First-principles data

Formula, System, Functional, Remark, Stable charge across the gap of Si0.75Ge0.25 [e]
a Si dangling bond (backed by three O) with added SH near the interface of SiO2 on Si0.75Ge0.25(110) strained to Si, 4.3 Å into the amorphous SiO2 from interface 2, HISS, one site in one model; shallow levels aren't counted; a lower structure may be missing, 0.00